HLE16 gives B8P6SbAs (Amm2) a hole effective mass m$_{h}$* harmonically averaged over directions of 0.294 mₑ. r2SCAN predicts that cubic CMg$_{6}$SiTe$_{2}$ (Fm$\bar{3}$m, No. 225) has a hole effective mass m$_{h}$* harmonically averaged over directions of 0.286 mₑ and a highest zone-center phonon frequency of the computed cell of 565.9 cm^-1. PBEsol predicts that monoclinic Ca$_{3}$HfN$_{6}$Sn$_{2}$ (C2/m, No. 12) has a hole effective mass m$_{h}$* harmonically averaged over directions of 0.513 mₑ, an isotropic shear modulus μ (Hill approximation) of 103.3 GPa, an isotropic Young's modulus in the Voigt–Reuss–Hill (VRH) scheme of 255.1 GPa, a highest zone-center phonon frequency of the computed cell of 599.8 cm^-1, an alloy formation enthalpy from the R$\bar{3}$m parent compounds CaHfN$_{2}$ and CaSnN$_{2}$ of 57.85 meV/atom and a ν$_{H}$ of 0.235. MVS gives a sheet of β-As2Te3 (R-3m) (3 layers) a hole effective mass m$_{h}$* harmonically averaged over directions of 0.340 mₑ. rVV10 gives Re2SSeTe2 (P-1) a hole effective mass m$_{h}$* harmonically averaged over directions of 0.577 mₑ, an isotropic shear modulus μ (Hill approximation) of 29.07 GPa, an isotropic Young's modulus in the Voigt–Reuss–Hill (VRH) scheme of 73.02 GPa and a ν$_{H}$ of 0.256. PBEsol gives monoclinic Br$_{2}$Cl$_{3}$Cs$_{2}$Hg$_{2}$I (Pm, No. 6) (remark: doubtful) a hole effective mass m$_{h}$* harmonically averaged over directions of 1.426 mₑ. mTASK predicts that CsTaAsPO8 (Cm) (remark: doubtful) has a hole effective mass m$_{h}$* harmonically averaged over directions of 4.938 mₑ. r2SCAN+rVV10 gives an atomically thin sheet of monoclinic Cl$_{6}$Mg$_{2}$Mn (C2/m, No. 12) (thickness 1 layer) a hole effective mass m$_{h}$* harmonically averaged over directions of 1.579 mₑ and a max. atomic spin moment m$_{s}$ of 4.562 μB. r2SCAN+rVV10 predicts that orthorhombic HfO$_{8}$Sn$_{2}$V (Immm, No. 71) (remark: doubtful) has a hole effective mass m$_{h}$* harmonically averaged over directions of 4.094 mₑ. r2SCAN+D3(BJ) predicts that monoclinic AsSe$_{2}$ (C2/m, No. 12) has a hole effective mass m$_{h}$* harmonically averaged over directions of 0.421 mₑ. rVV10 predicts that orthorhombic S$_{4}$SnTe (Pmn2$_{1}$, No. 31) has a hole effective mass m$_{h}$* harmonically averaged over directions of 0.747 mₑ. r2SCAN gives YNbN2O (Pmc21) a hole effective mass m$_{h}$* harmonically averaged over directions of 0.931 mₑ, an isotropic shear modulus μ (Hill approximation) of 70.41 GPa, an isotropic Young's modulus in the Voigt–Reuss–Hill (VRH) scheme of 186.7 GPa, a ν$_{H}$ of 0.325, a longitudinal sound speed in the polycrystalline material of 6.878 km/s and an isotropic aggregate V$_{S}$ of 3.499 km/s. r2SCAN gives rhombohedral AsGa$_{5}$InNP$_{4}$ (R3, No. 146) a hole effective mass m$_{h}$* harmonically averaged over directions of 0.241 mₑ and an alloy formation enthalpy from the R3 parent compounds In$_{6}$NP$_{4}$As and Ga$_{6}$NP$_{4}$As of 2.598 meV/atom. LDA gives an atomically thin sheet of monoclinic AgGaP$_{2}$S$_{6}$ (C2, No. 5) (thickness 1 layer) a hole effective mass m$_{h}$* harmonically averaged over directions of 0.712 mₑ. LDA gives monoclinic AlCuSSe (Cc, No. 9) a hole effective mass m$_{h}$* harmonically averaged over directions of 0.458 mₑ. r2SCAN gives tetragonal AgBr$_{5}$K$_{2}$ (I4mm, No. 107) a hole effective mass m$_{h}$* harmonically averaged over directions of 0.294 mₑ. SCAN predicts that monoclinic AlKS$_{2}$ (C2/c, No. 15) has a hole effective mass m$_{h}$* harmonically averaged over directions of 2.368 mₑ and a median of the optical transition energies of 7.765 eV. MS1 gives cubic O$_{5}$PbSr$_{3}$ (P$\bar{4}$3m, No. 215) a hole effective mass m$_{h}$* harmonically averaged over directions of 1.574 mₑ. r2SCAN+rVV10 gives tetragonal Ag$_{2}$BGaO$_{4}$ (I$\bar{4}$, No. 82) (remark: doubtful) a hole effective mass m$_{h}$* harmonically averaged over directions of 3.034 mₑ. vdW-DF-cx gives monoclinic Mo$_{2}$S$_{5}$TeW (Cm, No. 8) a hole effective mass m$_{h}$* harmonically averaged over directions of 0.845 mₑ. PBEsol gives orthorhombic Br$_{4}$CsCu$_{2}$Li (I222, No. 23) a hole effective mass m$_{h}$* harmonically averaged over directions of 1.504 mₑ, an isotropic shear modulus μ (Hill approximation) of 4.11 GPa, an isotropic Young's modulus in the Voigt–Reuss–Hill (VRH) scheme of 10.87 GPa, a ν$_{H}$ of 0.321, a longitudinal sound speed in the polycrystalline material of 1.992 km/s and an isotropic aggregate V$_{S}$ of 1.022 km/s. rVV10 predicts that a sheet of GaS (C2/m) (1 layer) (remark: doubtful) has a hole effective mass m$_{h}$* harmonically averaged over directions of 0.803 mₑ. vdW-DF2 gives monoclinic Al$_{4}$As$_{2}$InSb$_{3}$ (Cm, No. 8) a hole effective mass m$_{h}$* harmonically averaged over directions of 0.141 mₑ. r2SCAN gives monoclinic CsLi$_{3}$Nb$_{2}$S$_{12}$Ta$_{2}$ (C2/m, No. 12) (remark: doubtful: the gap is so narrow that the bands may be inverted) a hole effective mass m$_{h}$* harmonically averaged over directions of 0.124 mₑ.